First-principles data

CdIn2GeAs4 in I-42m, In on Cd's site by r2SCAN+rVV10 with HSE06 band edges -> charge-state transition level (+1/0) referenced to the VBM 0.46 eV, charge-state transition level (+1/0) under the CBM 0.00 eV